Simulation summary

- HF adsorbed on a free monolayer of MoS2, with one top S in 16 missing, coverage 0.72 per nm², intact: r2SCAN+rVV10 shortest non-bonded adsorbate H to surface Mo distance 3.04 Å, largest change in fluorine-hydrogen bond length on adsorption 0.013 Å